Simulation summary

hybrid DFT (HSE06) gives PtIr2Ge4 (space group R-3m) a density of states within about 0.2 eV of the Fermi energy of 0.292 states/eV per atom.